First-principles data

Within r2SCAN, L12 Ni3Ge [No. 221] (remark: doubtful) is found to have a near-Fermi-level density of states (DOS, window half-width ≈ 0.2 eV) of 0.490 states/eV per atom. Within r2SCAN+SOC, AuIn2Sn [No. 187] (cell parameters taken from AuAg2Sn) (remark: doubtful) is found to have an average electron speed at the Fermi level of 10.99 10⁵ m/s.